Computed values

Within r2SCAN+rVV10, BiLa4Te3 in Cmmm is found to have a reflectance at a wavelength of 450 nm of 28 %, a reflectance at a wavelength of 550 nm of 23 %, a reflectance at a wavelength of 633 nm of 24 % and a reflectance at a wavelength of 650 nm of 23 %.